At the rev-vdW-DF2 level, TiO2 (P3221, #154) ((0001)-plane biaxial strain: -0.8%) shows a strain energy per atom of 5.119 meV atom⁻¹ and a mean in-plane normal stress in the tension-positive convention of 1.174 GPa.
According to GFN1-xTB (tight binding), a nanosheet of WSSe (biaxial in-plane strain ε = -1.2%) has a strain energy per atom of 3.662 meV atom⁻¹ and an average in-plane stress σ2D (+ tensile, − compressive) of -1.647 N/m.
At the MACE-MPA-0 (machine-learned potential) level, Co6Fe5Ti (P2/m, #10) (shear strain of +0.75% between the [001] and [010] directions) shows a strain energy per atom of 0.278 meV atom⁻¹ and a τ of 0.992 GPa.
At the DFT-PBE level, ZnP2O6 (C2/c, #15) (shear strain of +4.5% between the [001] and [010] directions) shows a strain energy per atom of 3.500 meV atom⁻¹ and a τ of 2.071 GPa.